Computed values

Sr-substituted polar orthorhombic HfO₂ with Sr on 6.25% of cation sites and 3.12% of the O sites vacant to compensate it, (001) epitaxial film, biaxial strain of 0%, alloy modelled by one Hf₃₀Sr₂O₆₂ SQS, spatially uniform switching via a tetragonal structure
functional: HSE06 on r²SCAN+rVV10 geometries
remark: not checked against measurements; the tetragonal structure is distorted
energy barrier to polarisation reversal, ΔE_b: 66.5 meV per formula unit

Ce-alloyed polar Pca2₁ HfO₂ with Ce on 12.5% of cation sites, (001) epitaxial film, biaxial strain of 0%, alloy modelled by one Hf₂₈Ce₄O₆₄ SQS, spatially uniform switching via a tetragonal structure
functional: HSE06 on r²SCAN+rVV10 geometries
remark: not checked against measurements
energy barrier to polarisation reversal, ΔE_b: 58.7 meV per formula unit

Ge-alloyed polar Pca2₁ Hf₀.₇₅Zr₀.₂₅O₂ with Ge on 3.12% of cation sites, unstressed, one Hf₂₃Zr₈GeO₆₄ SQS, uniform polarization inversion, polar → tetragonal → reversed polar
functional: DFT-PBEsol
remark: not checked against measurements
energy barrier to polarisation reversal, ΔE_b: 44.3 meV per formula unit
energy of the switched state relative to the initial state, with the dopant sites unchanged: -1.2 meV per formula unit
half the switched polarization along c: 50.4 μC/cm2

cation-deficient wurtzite AlN with 2.08% of cation sites vacant to compensate Hf on 6.25% of cation sites, (0001) film, +3% biaxial strain, Al₄₄Hf₃N₄₈ SQS cell, homogeneous polarization switching via the h-BN-like structure
functional: DFT-PBEsol
remark: not checked against measurements
energy barrier to polarisation reversal, ΔE_b: 133.8 meV per formula unit
energy of the switched state relative to the initial state, with the dopant sites unchanged: 1.2 meV per formula unit
half the switched polarization along c: 111.0 μC/cm2